DFT (PBEsol) predicts that SrCa3Pb6Ga2 (R3m) (remark: doubtful) has a density of states within about 0.4 eV of the Fermi energy of 0.513 states/eV per atom.
PET-MAD-S 1.6 (machine-learned potential) predicts that hafnium oxide (Pca2_1) (uniaxial strain ∥ [010]: -3%) has a Tr(κ_L)/3 at 300 K of 11.82 W m⁻¹ K⁻¹ and an isotropic average of the lattice thermal conductivity tensor at 300 K in the absence of isotopic disorder of 11.86 W m⁻¹ K⁻¹. Experiment gives unstrained HfO2 (phase not stated) a thermal conductivity of 1.73 W/(m K) (ceramic).
DFT (PBEsol) gives BaSr3Te4 (P4/mmm) a ΔH_f of -1.7 eV per atom.
r2SCAN+D3(BJ) predicts that V2S5 (P21/m) (+0.5% biaxial strain in the (001) plane) has a V/N of 20 Å3/atom.
HSE06 hybrid DFT gives ScInGaN3 (P3m1) (at 3 GPa) a calculated energy gap of 2.8 eV.
rev-vdW-DF2 gives Sc9Hf2Zr (Immm) (uniaxial strain ∥ [010]: -2.25%) a calculated energy gap of 0.0 eV.
r2SCAN meta-GGA predicts that Sc2InGaN4 (P3m1) (+0.8% uniaxial strain along [0001]) has a V/N of 14 Å3/atom.
DFT (PBEsol) predicts that Ni3InSn2 (P6/mmm) ((0001) in-plane biaxial strain of -1.5%) has a V/N of 16 Å3/atom.
MACE-MPA-0 (machine-learned potential) gives BeZn2CdTe4 (P-42m) a bulk elastic modulus of 47 GPa.
r2SCAN meta-GGA predicts that MgHgZn3S5 (R3m) has a calculated energy gap of 1.4 eV.
DFT (PBEsol) predicts that HfNb5 (C2/m) has a V/N of 18 Å3/atom.
DFT-LDA gives MgHgO2 (P6_3/mmc) (remark: without LO-TO splitting) a top zone-centre optical mode of 761 cm-1.